Computed values

[r2SCAN] AlB2-type B2Nb (space group P6/mmm), +3.6% (10-10) biaxial strain, out-of-plane dimension fixed: mean density of states in a window of roughly ±0.2 eV centred on EF = 0.379 states/eV per atom, Fermi-surface average of vF = 7.690 10⁵ m/s, total energy per atom referenced to zero strain = 48.60 meV atom⁻¹, mean in-plane stress σ∥ (positive = tensile) = 21.67 GPa
[WC] YNiZn4 (space group F-43m): mean density of states in a window of roughly ±0.2 eV centred on EF = 0.661 states/eV per atom
[PBEsol] MoN2Nb3 (space group P3m1): mean density of states in a window of roughly ±0.2 eV centred on EF = 0.490 states/eV per atom, shear modulus (VRH average) = 120.3 GPa, modulus of elasticity (Hill average) = 312.4 GPa, single-crystal elastic constant C11 = 434.3 GPa, single-crystal elastic constant C12 = 129.4 GPa, single-crystal elastic constant C13 = 192.3 GPa
[r2SCAN+rVV10] Ge2RhSe2Te2 (space group C2/m): mean density of states in a window of roughly ±0.2 eV centred on EF = 0.345 states/eV per atom